Simulation summary

Q: What does DFT (r2SCAN) give for RbVO3 (1 2 0) [#57]?
A: The ionisation energy is 6.89 eV.

Q: What does DFT (r2SCAN) give for HfCuSi2 (1 1 1) [#129]?
A: The surface energy is 1.65 J/m2.

Q: What does DFT (r2SCAN) give for Tb2HfAl9 [#123]?
A: The charge-current spin polarization P_j (majority spin positive) is 0.00 %, the ω_p,min over all directions is 4.85 eV, the intraband plasma frequency maximised over crystal directions is 5.21 eV, the resistivity scaling figure of merit ρ_0 × λ is 19.0 10⁻¹⁶ Ω m², the (ρλ)_min (best transport axis) is 17.5 10⁻¹⁶ Ω m² and the ρ × λ (worst-case axis) is 22.8 10⁻¹⁶ Ω m².

Q: What does DFT (r2SCAN) give for FeCoB (1 3 1) [#69]?
A: The workfunction is 4.94 eV.

Q: What does DFT (r2SCAN) give for Sc4V23NiGe24 (1 1 0) [#5]?
A: The surface energy is 1.76 J/m2.

Q: What does hybrid DFT (HSE06) give for Cd3In2Se6 [#146]?
A: The calculated direct band gap is 1.67 eV.

Task: estimate the DFT (r2SCAN) result for Au31InS16 (02-21) [#166].
Answer: surface energy 0.47 J/m2

Q: What does DFT (r2SCAN) give for a single copper impurity atom in Ta5Ru6Rh [#71]?
A: The E_sol(Cu) is -0.20 eV, the heat of solution of copper at its solubility limit is -0.14 eV, the relaxation volume of the Cu solute is -8.1 Å^3 and the enthalpy of solution at saturation relative to that from the pure element is 0.07 eV.